Calculated properties

Crystal  Symmetry  Case  Theory  Calculated band gap [eV]  experiment
YInAlN3  P21  +2.4% shear strain between [100] and [010]  optB86b-vdW  2.05  -
VN  P-6m2  on the lattice of WN  GGA-PBE  0.00  unstrained VN (NaCl type, Fm-3m): band gap = 0 eV (a metal, no gap)
monoclinic ZrV3O8  C2/m  -3% uniaxial strain along [010]  PBE+U  1.05  -
trigonal Ba2SrTi3O9  P3m1  +1% uniaxial strain along [1-100]  GGA-PBE  2.23  -
monoclinic InAl5P6  Cm  -  HSE06@PBE  2.52  -
monoclinic SiGe5N8  Pm  -  HSE  4.12  -
monoclinic Ge3Cl8  P21/c  +1.6% uniaxial strain along [010], other dimensions held  LDA  1.44  -
orthorhombic Zr2SiGe  Pmn21  -  r²SCAN  0.00  -